Simulation summary

Calculations on KTlCl4 (space group I41/a, no. 88) with r²SCAN+rVV10 yield a shear modulus of 6.8 GPa, a Young's modulus of 18.1 GPa, a Poisson ratio of 0.33, a density of 3.62 g/cm³, a hydrostatic bulk modulus of 17.7 GPa and a universal anisotropy index of 0.52.